DFT results

compound & space group & theory & result \\
\hline
Ba$_{2}$Ca$_{2}$Sb$_{2}$O & I4/mmm & r2SCAN+rVV10 & field gradient Vzz (O) 0.55 ×10²¹ V/m²; field gradient's asymmetry (O) 0.00; quadrupole coupling size (O) 0.340 MHz; highest NQR line (O) 0.102 MHz \\
Li2AgRhBr6 & R3 & r2SCAN shifted to the HSE06 gap & refractive index at long wavelengths 2.28; electronic permittivity 5.22; refractive index at 589 nm 2.55; birefringence at long wavelengths 0.039; birefringence at 589 nm 0.058; onset of direct absorption at 1 per μm 2.55 eV \\
Mn$_{3}$Cr$_{3}$Te$_{8}$ & R$\bar{3}$m & r2SCAN+rVV10 & electrons per atom (filled shells, Te 5p) 4.6; band centre from the Fermi level (filled shells, Te 5p) -3.09 eV \\
CuAu$_{2}$Zn & I$\bar{4}$m2 & r2SCAN meta-GGA & unscreened plasma energy of free electrons 8.37 eV; least unscreened plasma energy over polarisations 8.03 eV; plasmonic quality −ε1/ε2 at 633 nm 2.9; sunlight absorbed by an opaque piece 21 %; daylight through a 10 nm film 49 %; width of hyperbolic range 0.00 eV \\
Ba3Ta2MoO9 & P-3m1 & r2SCAN+U & electrons per atom (filled shells, Ba 5p) 5.9; band centre from the Fermi level (filled shells, Ba 5p) -14.36 eV; electrons per atom (filled shells, Ta 5d) 2.5; band centre from the Fermi level (filled shells, Ta 5d) -6.70 eV; electrons per atom (filled shells, Mo 4d) 4.2; band centre from the Fermi level (filled shells, Mo 4d) -4.89 eV \\
ScMn$_{6}$Sn$_{6}$ & P6/mmm & r2SCAN meta-GGA & mean Bader basin volume (Sc) 12.9 Å³; mean Bader basin volume (Mn) 14.0 Å³; mean Bader basin volume (Sn) 24.4 Å³ \\
Cs4ScPu3S8 & R-3m & r2SCAN+rVV10 & calculated band gap 0.68 eV \\
Y$_{3}$Ni$_{2}$Cu$_{9}$ & Immm & r2SCAN meta-GGA & colour CIELAB (L*) 81; colour CIELAB (a*) 3; colour CIELAB (b*) 4; colour CIELAB (C*) 5 \\
AgPdF$_{4}$ & P2$_{1}$/c & r2SCAN meta-GGA & largest spin moment within a sphere 0.59 μB; best other order less best altermagnet -1.1 meV per magnetic atom \\
Cs$_{3}$SrPu$_{2}$Br$_{9}$ & P$\bar{3}$m1 & r2SCAN+U & electrons per atom (filled shells, Cs 5p) 6.0; band centre from the valence band top (filled shells, Cs 5p) -11.14 eV; electrons per atom (filled shells, Pu 6d) 1.1; band centre from the valence band top (filled shells, Pu 6d) -5.55 eV; electrons per atom (filled shells, Pu 5f) 6.0; band centre from the valence band top (filled shells, Pu 5f) -0.44 eV \\
β-NaFeO2-type cadmium germanium nitride & - & r2SCAN shifted to the HSE06 gap & refractive index at long wavelengths 2.34; electronic permittivity 5.50; refractive index at 589 nm 2.50; birefringence at long wavelengths 0.033; birefringence at 589 nm 0.017; onset of direct absorption at 1 per μm 2.34 eV \\
LaRu2Sb2 & I4/mmm & r2SCAN meta-GGA & colour CIELAB (L*) 73; colour CIELAB (a*) -1; colour CIELAB (b*) 7; colour CIELAB (C*) 7 \\
ordered KHg$_{0.5}$Cd$_{0.5}$Br$_{3}$ & R3 & r2SCAN+rVV10 & hole mass (in the ab plane) 1.1 m_e; hole mass (along c) 0.80 m_e \\
LuSeCl & Pmmn & r2SCAN+rVV10 & energy above hull 7 meV/atom; cohesive energy 5.19 eV/atom; density 5.94 g/cm³ \\
BaCo$_{2}$Ga$_{5}$ & Immm & r2SCAN meta-GGA & bulk modulus 60 GPa \\
Ca2YMgSe4 & P2/m & r2SCAN meta-GGA & unscreened plasma energy of free electrons 3.27 eV; least unscreened plasma energy over polarisations 2.93 eV; lowest plasmon 1.58 eV; width of clear window above plasmon 2.18 eV; sunlight absorbed by an opaque piece 72 %; daylight through a 10 nm film 90 % \\